Computed values

r2SCAN+U predicts that Mg2CrWO6 (P2_1/c) has a shear modulus of 96.8 GPa, a Young's modulus of 250 GPa, a Poisson ratio of 0.29, a density of 6.26 g/cm³, a hydrostatic bulk modulus of 196 GPa and a universal anisotropy index of 0.14.

r²SCAN predicts that MgSe2 (Pnnm) has a shear modulus of 27.6 GPa, a Young's modulus of 70.7 GPa, a Poisson ratio of 0.28, a density of 4.34 g/cm³, a hydrostatic bulk modulus of 52.7 GPa and a universal anisotropy index of 0.77.